* gas-phase dissociative ionization e⁻ + LaCl3(PMe3) → LaCl2(PMe3)⁺ + Cl + 2 e⁻: ωB97M-V//ωB97X-D3(BJ) (remark: not checked against measurements) minimum energy thermochemically required for the reaction at 0 K 10.56 eV
* clean Cu₂O(111) surface, I atom (in H2ISi; bonded to Si, and to Cu of the surface) of reacted SiH2I2 (split into H2ISi (on Cu and O) and I (on Cu)), 0.81 nm⁻² coverage: HSE06 ΔSCF on r²SCAN+rVV10 geometries (remark: its lab check passed, but had no case like this; another termination may be more stable; the surface is metastable, as it has a lower form; includes a rearrangement of the slab; other products may be lower) I 3d5/2 BE (vs. E_vac of the adsorbate-free surface, one-point calibration to experiment) 625.84 eV
* aqueous acid attack by H₃O⁺ on cluster-modeled SiGe (SiH(GeH₃)₂-OH) with hydrolytic Si-O bond rupture, with 3 extra explicit water molecules and 1 M etchant, via an associative route: B3LYP-D4/C-PCM (remark: this method missed its lab check; probably too high, as the hydronium must stay beside the bond) Gibbs energy change at 25 °C on going from the structure at the foot of the ωB97M-V barrier to the one at its top 59.7 kJ mol⁻¹
* the gas-phase insertion MoCp2Cl2 + SiCl2 → Mo(SiCl3)Cp2Cl: r²SCAN-D4//ωB97X-D3(BJ) (remark: the same calculation in ωB97M-V missed its lab check on activation energies; spin-contaminated) 298 K activation enthalpy for the singlet channel measured from the separated-reactant asymptote -17.3 kJ mol⁻¹
* 5-atom rhenium cluster on the (111) surface of copper, most stable of the structures adsorbed flat: r²SCAN+rVV10 closest Re···Re contact within the cluster 2.26 Å, d_min to surface Cu 2.52 Å, Q_Bader of the cluster 0.21 e, μ_spin(cluster), Hirshfeld 2.4 μ_B, metal–support adhesion energy of the whole cluster, with the free cluster held in its adsorbed shape (positive if bound) 11.87 eV
* cubic NTi [Fm-3m, No. 225], substrate-free layer, 5.08 nm thick, parallel to the (100) plane, number of atomic layers N = 24: DFT-r2SCAN (remark: not checked against measurements) per-atom excess energy E_exc vs. bulk (0 K) 0.034 eV/atom, effective surface energy γ_eff at 0 K (excess energy per nominal area) 1.47 J m⁻²
* amorphous oxide of In and Ga in the atomic ratio 2:1, In atom (bonded to 6 O; to 5 O without the defect; 3.28 Å from the defect) at interstitial H (charge -1; as a hydroxyl; nearest metals Ga at 2.5 Å, In at 2.5 Å, In at 2.9 Å, In at 2.9 Å and Ga at 2.9 Å): DFT-r2SCAN (remark: such values missed their lab check, which had only other elements; a learned potential made the glass; metals trap two of the electrons, and in HSE06 such forms are almost never as stable as charge +1; includes a lasting rearrangement of the glass) ¹¹⁵In nuclear quadrupole coupling constant (C_Q) -335 MHz, EFG asymmetry parameter η 0.54
* orthorhombic NiSi [Pnma, No. 62], vacancy-mediated osmium diffusion, substitutional on the Ni site, paired with a Ni vacancy, b < a < c setting: DFT-r2SCAN Bader charge on Os in the most stable configuration -1.65 e, local magnetic moment on Os in the most stable configuration 0 μ_B, relaxation volume Ω_rel of the lowest-energy state 1.8 Å³, minimum Os-Si distance in the ground state 2.33 Å, minimum Os-Ni distance in the ground state 2.67 Å
* wurtzite AlN [P63mc], Sc on Al's site next to interstitial N, charge 0, spin 1/2, about Cs symmetry, nucleus: N with 1 N at 1.34 Å, 2 Al at 1.81 to 2.03 Å and 1 Sc at 2.08 Å, part of the defect and with the most spin, mean of 2 alike: PBEsol on HSE06 geometries a_iso(¹⁴N) 11.5 MHz, ¹⁴N anisotropic hyperfine constant b (A∥ = a + 2b) 19.8 MHz, ¹⁴N nuclear quadrupole coupling constant -3.74 MHz, net unpaired spin inside the atomic Voronoi polyhedron 0.375 electrons
* clean W(110) surface, N atom (bonded to 3 C, and to W of the surface) of intact adsorbed NEt3, 0.88 nm⁻² coverage: r²SCAN ΔSCF on r²SCAN+rVV10 geometries (remark: its lab check passed, but had no case like this) N 1s core-level binding energy (CLBE, Fermi-level reference, aligned to one measured peak) 400.04 eV
* HfF₄(100) + 1 HfF₄ unit, reaction Hf* + 4 F* + 2 SiH4(g) → HfH2F2(g) + 2 SiH3F(g) at the added Hf atom (originally bonded to 6 F), surface unit cell of 1.52 nm²: HSE06-D3(BJ)//r²SCAN+rVV10 (remark: r2SCAN+rVV10 missed its lab check on which materials etch) ΔE_overall per atom removed 3.80 eV
* reaction Ru(C2H5)Cp(CO)2* + O* → Ru(C2H5)Cp(CO)* + CO2* on Ru(0001) precovered with 5.0 O per nm², 1.59 nm² surface supercell: harmonic transition-state theory on rev-vdW-DF2 (remark: this method missed its lab check on clean surfaces' barriers; the barrier may be too low, as DFT didn't follow the whole path; DFT didn't follow the whole path; may be too fast, as any rise to the separated fragments isn't counted) log10 of the forward rate constant in s⁻¹ at 200 °C, per site at unit coverages -3.5, log10 of the forward rate constant in s⁻¹ at 300 °C, per site at unit coverages -0.8, log10 of the forward rate constant in s⁻¹ at 400 °C, per site at unit coverages 1.2